First-principles data

Task: estimate the r2SCAN+rVV10 result for the α-PbO₂ phase of TiO₂ with 2 yttrium in place of titanium and 1 oxygen vacancy per 8 formula units (relaxed to zero stress, lowest-energy configuration sampled, SG P1) (remark: not checked against measurements; the α-PbO2-type cell is probably only metastable; the α-PbO2-type cell is partly reconstructed; the α-PbO2-type cell's phonons weren't tested).
Answer: lattice constant along the shortest axis 4.704 angstrom, second-longest unit-cell edge 5.105 angstrom, longest unit-cell edge 5.423 angstrom, formula unit volume V_fu 32.45 Å^3 and maximum ionic displacement relative to the ideal sites 0.95 angstrom

Task: estimate the rev-vdW-DF2 result for O atom transfer from adsorbed HCO to the Si-terminated C54-TiSi₂(111) surface, leaving CH* (remark: not checked against measurements).
Answer: energy change of the surface reaction, each species adsorbed on its own -1.31 eV

Q: What does hybrid DFT (HSE06) give for Ge on the Al site in alpha-Al₂O₃ (charge -2, spin 1/2, about C3 symmetry, nucleus: Al with 6 O at 1.78 to 2.00 Å, 4.04 Å from the atom with the most spin, mean of 3 alike) (remark: this charge is never the stable one; the isotropic part lacks core polarization)?
A: The ²⁷Al Fermi contact coupling A_iso is 2.84 MHz and the ²⁷Al anisotropic hyperfine constant b (A∥ = a + 2b) is 0.36 MHz.

Task: estimate the CCSD(T)//ωB97X-D3(BJ) result for the gas-phase dissociation Mo(CO)2(CNMe) → Mo(CO)2 + CNMe (CNMe: methyl isocyanide) (remark: not checked against measurements; some of this molecule's thresholds have a large triples correction; a ground state's spin is unsure).
Answer: bond dissociation energy at 0 K 2.55 eV

Task: estimate the r2SCAN ΔSCF on r2SCAN+rVV10 geometries result for an Al atom (in AlCl2; bonded to 2 Cl, and to 2 N and Al of the surface) of reacted AlCl3 (split into AlCl2 (on Al and N) and Cl (on Al)) on clean AlN(101̄0) surface (surface concentration Γ = 1.08 nm⁻²) (remark: its lab check passed, but had no case like this; its calibration, in a metal, may not carry over; other products may be lower).
Answer: Al 2p3/2 core ionization energy (relative to the vacuum level of the surface with no adsorbate, calibrated using one experimental peak) 79.89 eV

Q: What does ωB97M(2) with measured sublimation enthalpies and rev-vdW-DF2's formation energy of the solid give for the reaction Sc(MeCp)3(g) + 3 Al(CH3)3(g) → Al3Sc(s) + 9/2 cyclo[C(CH2)CHCHCHCH](g) + 21/2 H2(g) (remark: the same calculation in ωB97M-V missed its lab check)?
A: The ΔH_298K for the reaction is 11.14 eV.

Task: estimate the DFT (PBEsol) result for polar orthorhombic (Pca21) ZrO₂ with Y on 3.12% of the cation sites and Nb on 3.12% of the cation sites (zero external stress, one Zr₃₀YNbO₆₄ SQS supercell, one domain, index 1 for the long axis and 3 for the polar axis, pointing along P relative to fluorite) (remark: not checked against measurements).
Answer: piezoelectric charge coefficient (d33) -2.5 pm/V, piezoelectric charge coefficient (d31) -2.8 pm/V, piezoelectric charge coefficient (d32) -3.0 pm/V, piezoelectric charge coefficient (d15) -3.3 pm/V, piezoelectric charge coefficient (d24) 10.0 pm/V and clamped-film piezoelectric coefficient d33,f along c -4.44 pm/V

Q: What does HSE06 on r2SCAN+rVV10 geometries give for TiO₂:Al,H (rutile, 1 Al_Ti + 1 H_i in 8 f.u.) (most stable configuration found, (110)-oriented film, -2% in-plane biaxial strain, P1 symmetry) (remark: not checked against measurements)?
A: The calculated band gap E_g is 3.9 eV.

Task: estimate the ωB97M-V/C-PCM//B3LYP-D4 with no outer waters and a literature proton hydration energy result for the aqueous equilibrium [Co(C6H5O7)(H2O)3]⁻ ⇌ [Co(C6H5O7)(OH)(H2O)2]²⁻ + H⁺ (ligand, in any protonation state: citrate) (remark: the same calculation in ωB97M-V/SMD missed its lab check).
Answer: pK_a at 25 °C 13.2

Q: What does rev-vdW-DF2 give for CH3NCH adsorbed on Ru(0001)?
A: The Bader charge on the adsorbate (net) is -0.46 e, the Δφ on adsorption at 1.02 nm² per adsorbate is -0.73 eV and the highest unscaled harmonic adsorbate frequency ω_max is 3008 cm⁻¹.

Q: What does r2SCAN+rVV10 give for the reaction Hf-O + HF → Hf-F + H-O of one molecule with one Hf-O bond in HfO₂ in non-crystalline form (at one 1.92 Å bond picked for a low transition state and for a low product, with the attacked Hf bonded to 7 O, and the leaving O to 2 Hf at an angle of 113° to the bond, in the product) (remark: a learned potential made the glass; other bonds change too; the molecule falls apart with no barrier; the attacked bond doesn't fully break)?
A: The net atomic charge on the attacked Hf (Bader) is 2.66 e, the net atomic charge of the leaving O from Bader analysis is -1.29 e, the net Bader charge on the reacting molecule's F is -0.77 e and the AIM charge on the hydrogen atom being transferred is 0.64 e.

Q: What does LDA on r2SCAN+rVV10 geometries give for a freestanding anatase (I41/amd) TiO₂ (112) slab with 6 cation layers (adsorbate density 3 H₂O/29 Å² on each face) (remark: not checked against measurements; some molecules are loosely bound and turn easily; sensitive to the arrangement of H)?
A: The abs(E_vac(top face) − E_vac(bottom face)) is 0.01 eV.

Task: estimate the DFT (PBEsol) result for interstitial N at the coincidence interface of B20 CoSi(001) with bcc Ta(110) (areal solute density 1/1.15 nm⁻², commensurate 6:15 surface cells, θ = 1°, ε(Ta) = 2.7%, -3.2%) (remark: the same calculation in r2SCAN missed its lab check; an idealized interface, with no sites tried inside the Ta; the interface was relaxed in a higher electronic state; the conductor would break within itself first).
Answer: ΔW_sep per solute atom (Rice-Wang), solute on the Ta fracture surface, negative for embrittlement -0.84 eV

Task: estimate the DFT-LDA result for an antiparallel bilayer of PtSe2 on HfSe2 sliding from AbC AcB to AbC BaC stacking (sites lettered from the bottom, anions in capitals, strained to a common lattice) (remark: not checked against measurements).
Answer: lattice parameter a 3.676 angstrom, change in the electrostatic potential step (top vacuum minus bottom vacuum) -202.0 mV, 2D ferroelectric polarization (half the magnitude of the out-of-plane dipole change per area on switching) 0.894 pC/m, sliding barrier (out of AbC AcB stacking) 30.76 meV per unit cell, sliding barrier per area (out of AbC AcB stacking) 2.628 meV/Å² and sliding barrier (out of AbC BaC stacking) 6.77 meV per unit cell

Q: What does transition-state theory on PBEsol with r2SCAN+rVV10's prefactor give for a single Mo adatom on W(110) with Ge in a quarter of its top layer (remark: not checked against measurements; the adatom is metastable, as it's lower once it enters or rearranges the surface; the added element's arrangement is assumed)?
A: The adatom hop rate per path along the easy diffusion direction at 25 °C is 0.0014 s⁻¹, the adatom hop rate per path along the easy diffusion direction at 100 °C is 1.6 s⁻¹, the adatom hop rate per path along the easy diffusion direction at 250 °C is 4500 s⁻¹ and the adatom hop rate per path along the easy diffusion direction at 400 °C is 380000 s⁻¹.

Task: estimate the r2SCAN with HSE06 band edges result for Ru in an interstitial position in YAl₃N₄ (Cm, #8) (atomically ordered alloy) (remark: a lower state may be missing; such peaks were too low in GaN).
Answer: luminescence peak if a centre of charge 0 captures a hole radiatively 1.26 eV

Q: What does HSE06 on r2SCAN geometries give for an O atom (bonded to 2 In and 2 Zn; 3.28 Å from the defect) at an O vacancy (charge 0; the missing O was bonded to 1 In and 3 Zn; nearest metals Zn at 1.7 Å, Zn at 1.9 Å, In at 2.2 Å, Zn at 2.4 Å and Zn at 3.1 Å) in amorphous ternary oxide containing indium and zinc in a mole ratio of 1 to 3 (remark: such values missed their lab check; a learned potential made the glass; it may ionize in a larger cell)?
A: The ¹⁷O C_Q is 2.41 MHz.

Task: estimate the RPBE at r2SCAN's lattice result for a Si–vacancy defect pair (Si_B–Vac_B) in BN (F4̄3m, #216) (Cs-symmetric defect, net charge -1).
Answer: smallest bond length r(Si–N) at the defect centre 1.621 angstrom

Q: What does RPBE//rev-vdW-DF2 give for the surface reaction MoOI₂_ads → MoI₂_ads + O_ads on single-crystal Mo(111) (remark: this method puts whole depositions too far uphill; a bond is so stretched that an adsorbate may be little more than its pieces)?
A: The energy change of the surface reaction, each species adsorbed on its own is 0.14 eV.

Q: What does DFT (r2SCAN) give for an In atom (neighbours O at 2.11, 2.15, 2.17, 2.21 and 2.27 Å; nearest metal Ga at 3.29 Å; 2.17 Å from the defect) at an O vacancy (charge +2; the missing O was bonded to 3 In and 1 Ga; nearest metals In at 2.2 Å, Ga at 2.2 Å, In at 2.4 Å, In at 2.7 Å and Zn at 3.0 Å) in non-crystalline In–Ga–Zn oxide with [In]:[Ga]:[Zn] = 4:1:1 (remark: such values missed their lab check, which had only other elements; a learned potential made the glass; includes a lasting rearrangement of the glass)?
A: The ¹¹⁵In nuclear quadrupole coupling constant (C_Q) is -129 MHz and the η (EFG) is 0.32.

Q: What does PBEsol ΔSCF on r2SCAN geometries give for O in an interstitial position in c-Si (charge 0, atom: Si with 4 Si at 2.32 to 2.36 Å, 3.0 Å from the defect) (remark: such values missed their lab check; one k-point can split like atoms by about 0.3 eV; the frozen core may make Si's shifts 10 to 20% too large)?
A: The Si 2p core-level shift relative to the perfect crystal is -0.17 eV.

Q: What does transition-state theory on r2SCAN+rVV10 give for butanethiol adsorbed on (0001)-oriented wurtzite ZnO with a hydroxyl-terminated surface carrying 5.6 bridged OH groups/nm² (at a gas pressure of 10 Pa, in a 1.08 nm² simulation cell) (remark: not checked against measurements; includes a rearrangement of the surface; the polar slab has an unscreened field)?
A: The log10(θ) at adsorption-desorption equilibrium for the intact molecule, 250 °C, reactions ignored is -4.7.

Q: What does hybrid DFT (HSE06) give for H interstitial close to the Si(001)/Si₃N₄ interface (0.5 Å into the Si from interface 1, bonded to 1 N at charge +1, bonded to 1 Si at charge -1, Fermi level at the VBM of Si, against H2 molecules) (remark: one site in one model; the H stays a proton, with its electrons on the stack's own atoms; not checked against measurements)?
A: The formation energy (q = 0) is 0.80 eV.

Task: estimate the r2SCAN-D4/SMD//B3LYP-D4 result for Si-C bond breaking by acid hydrolysis (H₃O⁺, aqueous) in the Si(OH)₂F-CH₃ cluster model of a low-dielectric-constant organosilicate (associative pathway, 3 additional explicit waters, etchant concentration 1 mol/L) (remark: this method missed its lab check; probably too high, as the hydronium must stay beside the bond).
Answer: Δ‡G at 25 °C (greatest increase from the reactants or any preceding local minimum) 175.6 kJ/mol and log10 of the reaction rate per bond in 1/s from the Eyring equation at 25 °C with 1 M etchant -18.0

Task: estimate the B2GP-PLYP-D3(BJ)//ωB97X-D3(BJ) result for the gas-phase dissociative electron attachment e⁻ + Mg(CF3)2 → Mg(CF3) + CF3⁻ (remark: not checked against measurements).
Answer: thermochemical reaction threshold ΔE(0 K) 1.02 eV

Task: estimate the LAK on r2SCAN geometries result for an O atom (neighbours Zn at 1.92 Å (which has 4 O), In at 2.20 Å (6 O), In at 2.28 Å (6 O), In at 2.31 Å (6 O); H at 2.24 Å; 2.24 Å from the defect) at interstitial H (charge 0; as H on metal; nearest metals Zn at 1.7 Å, Zn at 1.8 Å, In at 2.3 Å, In at 2.7 Å and Zn at 3.5 Å) in amorphous ternary oxide containing indium and zinc in a mole ratio of 1 to 2 (remark: a learned potential made the glass; this form is never the stable one in HSE06).
Answer: ¹⁷O a_iso -48.3 MHz, principal value of A(¹⁷O) with the smallest magnitude -26.3 MHz, principal ¹⁷O HFCC (middle in magnitude) -26.6 MHz and principal ¹⁷O HFCC (largest in magnitude) -92.1 MHz

Q: What does RPBE on rescaled r2SCAN geometries give for a self-supporting film (orientation (111), thickness 1.24 nm) of NiSi₂ (Fm3̄m, #225) (12 atomic layers, Si termination top and bottom, bulk-truncated d_12(Si–Ni) = 0.78 Å) (remark: this method missed its lab check on elements' work functions)?
A: The electron work function is 4.50 eV.

Task: estimate the r2SCAN+rVV10 result for an inhibitor layer of octylphosphonic acid (bound by OctPO3H2 + NH2* → PC8H18O3* + NH3) on a-Si₃N₄ with 4.3 NH₂/nm² and 4.3 NH/nm² (surface cell area 1.16 nm²) (remark: this method missed its lab check on layers' densities and losses; one patch of a glass that a learned potential made; the slab has a lower form).
Answer: differential adsorption reaction energy per molecule, 0 → 0.9 molecules/nm² (negative = exothermic) -1.85 eV, differential adsorption reaction energy per molecule, 0.9 → 1.7 molecules/nm² (negative = exothermic) -2.33 eV, differential adsorption reaction energy per molecule, 1.7 → 2.6 molecules/nm² (negative = exothermic) -1.66 eV, differential adsorption reaction energy per molecule, 2.6 → 3.4 molecules/nm² (negative = exothermic) -1.05 eV and differential adsorption reaction energy per molecule, 3.4 → 4.3 molecules/nm² (negative = exothermic) -1.69 eV

Task: estimate the hybrid DFT (HSE06) result for oxygen interstitial in a-In₂O₃ (at a site where it rests at charge 0 as a peroxide ion, with O bonded to In at 2.24 Å, In at 2.37 Å, In at 2.47 Å, and O bonded to In at 2.28 Å, In at 2.29 Å, In at 2.31 Å) (remark: a learned potential made the glass; not checked against measurements, and a related check on crystals missed; one site in one model).
Answer: (-2/0) transition level above the valence band 1.72 eV

Task: estimate the ωB97X-D3(BJ) result for the product complex of the gas-phase protolysis Rh(CH2CHCH2)(CO)2 + HI → RhI(CO)2 + CH3CHCH2 (singlet).
Answer: ΔS with respect to the free reactants at 298 K and 1 bar -132.0 J/(mol K) and Hirshfeld charge of the first reactant fragment 0.24 e

Task: estimate the DFT (r2SCAN) result for P interstitial migration in ZrSiO₄ (I4₁/amd, #141) (path: the lowest for long-range travel along one line, charge -1) (remark: not checked against measurements).
Answer: activation barrier for hopping 0.84 eV

Q: What does ωB97M-V//ωB97X-D3(BJ) give for gaseous ZrCp(NMe2) (name: (cyclopentadienyl)(dimethylamido)zirconium)?
A: The spin multiplicity of the ground state is 3.